InSc2S in R-3m by r2SCAN+rVV10 → density of states within about 0.2 eV of the Fermi level 0.472 states/eV per atom, mean Fermi velocity 4.434 10⁵ m/s
Ta2BeCo3 in R-3m by OFR2 → density of states within about 0.2 eV of the Fermi level 0.936 states/eV per atom
Sc2NiAs in Amm2, -2% biaxial strain in the (001) plane by HSE06 → density of states within about 0.2 eV of the Fermi level 0.364 states/eV per atom, mean Fermi velocity 4.215 10⁵ m/s, energy relative to the unstrained cell 9.773 meV/atom, mean in-plane stress, positive in tension -4.627 GPa
IrFe4 in I4/m, [110] axis strained by +3%, remaining dimensions unchanged by r2SCAN → density of states within about 0.2 eV of the Fermi level 0.492 states/eV per atom, spin polarisation near the Fermi level -27.78 %, largest spin moment on one atom 2.995 μB, energy relative to the unstrained cell 9.162 meV/atom, uniaxial stress, positive in tension 7.559 GPa
Al4NPAs2 in P-42m, +2% biaxial strain in the (001) plane by PBEsol → density of states within about 0.2 eV of the Fermi level 0.039 states/eV per atom, energy relative to the unstrained cell 6.082 meV/atom, mean in-plane stress, positive in tension 2.587 GPa
A15 Cr3Ge, (111) biaxial strain, ε_∥ = -4.5%, ε_⊥ = 0 by r2SCAN → density of states within about 0.2 eV of the Fermi level 0.655 states/eV per atom, energy relative to the unstrained cell 99.55 meV/atom, mean in-plane stress, positive in tension -33.71 GPa
HfTaS3Se in P3m1 by HSE06 → density of states within about 0.2 eV of the Fermi level 0.293 states/eV per atom
Al3CuNiPt in P4mm by HSE06 → density of states within about 0.2 eV of the Fermi level 0.244 states/eV per atom
V2Ti2CN3 in Pm by r2SCAN+rVV10 → density of states within about 0.2 eV of the Fermi level 0.344 states/eV per atom
PdPt6Ti in P4/mmm, -2% (001) biaxial strain by PBEsol → density of states within about 0.2 eV of the Fermi level 0.882 states/eV per atom, mean in-plane stress, positive in tension -7.487 GPa
TaCeSbO in P4/nmm by PBEsol+SOC → density of states within about 0.2 eV of the Fermi level 1.582 states/eV per atom, largest spin moment on one atom 0.539 μB, largest orbital moment on one atom, in size 0.700 μB
NiCuGa in Amm2 by HSE06 (remark: doubtful: the k-mesh, or the interpolation on it, may be too coarse) → density of states within about 0.2 eV of the Fermi level 0.304 states/eV per atom